Computed values

compound	symmetry	case	method	remark	result
reaction Rh(acac)(cod)* → Rh(acac)* + cod* on Rh(111) precovered with 0.6 acac per nm²	-	1.57 nm² cell, acac: acetylacetonate, cod: 1,5-cyclooctadiene	rev-vdW-DF2	this method missed its lab check on clean surfaces' barriers; DFT didn't follow the whole path	ETS − EIS, with the adsorbed reactant as initial state 1.85 eV; ETS relative to the gas-phase reactant -0.80 eV
rock-salt PbSe	-	I on the Se site (I_Se), chemical potentials referenced to the elemental phases	hybrid DFT (HSE06)	not checked against measurements	E_form (EF at midgap) 0.29 eV; most stable charge state with the Fermi level at midgap 1 e; defect formation energy of the +1 charge state for EF at the valence band edge -0.07 eV
isolated Mo adatom on Ag(111) under 3% biaxial compressive strain	-	-	transition-state theory on RPBE with r2SCAN+rVV10's prefactor	not checked against measurements; only a scale, as the barrier is under 3 kT	hopping rate per path in the easiest direction at 25 °C 5.7e+11 s⁻¹; hopping rate per path in the easiest direction at 100 °C 6.5e+11 s⁻¹; hopping rate per path in the easiest direction at 250 °C 7.6e+11 s⁻¹; hopping rate per path in the easiest direction at 400 °C 8.2e+11 s⁻¹
monoclinic InGaZnO4	P2/m	F-W pair (F_i–W_In), with an ordered cation distribution, In sublattice site surrounded by 6 O at 2.19 Å on average, net spin moment 0 μB when the charge is +2 and 1 μB when it is +1, in a metastable geometry when it is +1	r2SCAN + one-dimensional multiphonon theory with HSE06 coupling	such values missed their lab check badly, and real capture can be far faster	σn (direct multiphonon, 300 K, q = +2) 1.8e-15 cm²; σp(T = 300 K) for direct multiphonon capture of a hole at a defect of charge +1 7.5e-21 cm²
amorphous Al2O3 bearing 7.2 OH groups per square nanometer	-	Si atom (in a molecule with no bond to the surface; bonded to N and 3 C) of intact adsorbed SiMe3(NEt2), adsorption density 0.90 nm⁻²	HSE06 ΔSCF on r2SCAN+rVV10 geometries	not checked against measurements; one small patch, and a learned potential made the glass; the surface is metastable, as it has a lower form	core-level Si 2p3/2 binding-energy shift (relative to Si bonded to N and 3 C in gaseous SiMe3(NEt2)) -0.07 eV
amorphous Si3N4 surface terminated with 4.3 NH2 and 4.3 NH per nm²	-	etch step (*N)Si(OH)3 + H2O(g) → *NH + Si(OH)4(g) (H2O breaking the last Si-N back bond; once the site has reacted with 2 H2O), Si site with initial Si-O bond lengths of 1.63, 1.64 and 1.64 Å and Si-N of 1.71 Å, cleavage of the 1.71 Å bond, 1.16 nm² surface cell	rev-vdW-DF2//r2SCAN+rVV10	r2SCAN+rVV10 missed its lab check on barriers; its edge-sharing tetrahedra may be unusually reactive; one patch of a glass that a learned potential made; one site of one small amorphous model; the surface is metastable, as it has a lower form	intrinsic activation barrier (referenced to the adsorbed reactants) 1.53 eV; ETS (relative to separated reactants) 0.94 eV; reverse activation energy relative to the adsorbed products 0.99 eV
near-interface copper interstitial in SiO2/Si(001) model 2	-	2.7 Å into the Si from interface 1, bonded to 1 O + 6 Si at charge +1, bonded to 1 O + 1 Si at charge -1, Fermi level at the VBM of Si, against fcc Cu	hybrid DFT (HSE06)	one site in one model; includes a wider rearrangement of the stack; its depth differs with its charge; a hybrid's energy for a metal is a doubtful reference; not checked against measurements	formation energy (q = -1) 2.68 eV
polar o-phase (Pca21) ZrO2 (100) film with 6 layers of metal ions and vacuum on both sides	-	clean 1×2 slab, polar direction c, 1 V_O and 2 substitutional Lu on Zr sites per 51 Å² cell, dopants in cation layer 1 (surface)	r2SCAN+rVV10	this method missed its lab check; the doped film is only metastable; the doped film is only metastable with the dopants in the middle; includes a rearrangement of a face with the dopants in the middle	Lu dopant segregation energy referenced to the mid-film position, negative for favorable segregation -0.278 eV per Lu
4H-SiC	P63mc	Mg-As pair (Mg_Si–As_Si), 4H polytype, charge +1, spin 1, on the hexagonal site of Si and the quasi-cubic site of Si, about Cs symmetry, nucleus: As with 4 C at 1.87 to 1.94 Å, part of the defect, 5.0 Å from the atom with the most spin	hybrid DFT (HSE06)	the isotropic part lacks core polarization; in a test radical the isotropic part was over 25% off the all-electron value	smallest-magnitude principal value of the ⁷⁵As hyperfine tensor -0.07 MHz; ⁷⁵As principal hyperfine coupling constant of intermediate magnitude -0.17 MHz; arsenic-75 hyperfine tensor eigenvalue with the largest absolute value 1.73 MHz
amorphous phase of In-Ga-Zn-O with 2:1:2 cation stoichiometry	-	O atom (bonded to 2 In, 1 Ga and 1 Zn; 2.79 Å from the defect) at an O vacancy holding two H (charge 0; as two H on metals; the missing O was bonded to 2 In and 1 Zn; nearest metals Zn at 2.0 Å, In at 2.1 Å, Zn at 2.9 Å, In at 3.1 Å and Zn at 3.4 Å)	LAK on r2SCAN geometries	such values missed their lab check; a learned potential made the glass; includes a lasting rearrangement of the glass	oxygen-17 quadrupolar coupling C_Q -2.02 MHz
cleavage of COOH* into CO2* and H* on Al/Cu-terminated η2-CuAl(001) (setting with b shortest and a longest)	-	-	rev-vdW-DF2	-	breaking O-H bond distance at the TS 1.24 Å; TS imaginary mode frequency with a frozen slab (absolute value) 1269 cm^-1; q_ads(TS), net Bader charge -1.51 e; ΔZPE‡ (forward) -0.20 eV
bare Ni(111) substrate	-	ordered monolayer of the phosphonic acid C11H25O4P (R-PO(OH)2 → RPO3H* + ½ H2, R = 11-hydroxyundecyl), 1-molecule cell, 3.21 molecules/nm²	rev-vdW-DF2	this kind of calculation missed its lab check; such tilts were far too large	off-normal tilt of the molecular chains 57 deg